DFT results

r2SCAN, quasi-harmonic to first order predicts that ZrGeO₄ in I4₁/a has a c-axis CTE at room temperature (r2SCAN) of 7.4 ×10⁻⁶ K⁻¹.

r2SCAN, quasi-harmonic to first order predicts that CF-type CaAl₂O₄ has a c-axis CTE at room temperature (r2SCAN) of 7.6 ×10⁻⁶ K⁻¹. Measurements on CaAl2O4 (P21/c) find a linear thermal expansion coefficient of 6.5 10⁻⁶/K (273 to 1073 K).

r2SCAN, quasi-harmonic to first order gives TiVGaC in P63mc a c-axis CTE at room temperature (r2SCAN) of 5.2 ×10⁻⁶ K⁻¹.